Calculated properties

orthorhombic Hg3CdS2TeSe (Imm2) by r²SCAN → a-axis lattice constant 8.702 Å, b-axis lattice constant 8.715 Å, lattice parameter c 12.29 Å, calculated density 7.021 g/cm3, ⟨dNN⟩ 2.625 Å, mean interatomic distance between cadmium and its 4 nearest neighbouring atoms 2.655 Å
HfRhCuZn (F-43m), (110) surface, 4.4 Å film by r²SCAN → ⟨dNN⟩ 2.549 Å, height difference between the highest and lowest nuclei in the film 2.205 Å, separation of the closest pair of atoms 2.489 Å
monoclinic SnHf2S5Se (Cm) by DFT-LDA (remark: doubtful: it includes the strain energy of another functional's geometry) → E_form -1.2 eV per atom
orthorhombic CdCu2SiS4 (Pmn21), niobium substituting for cadmium (Nb_Cd), substituted fraction x = 1/4 by PET-OMat-S (machine-learned potential) → ΔE_sub 1.6 eV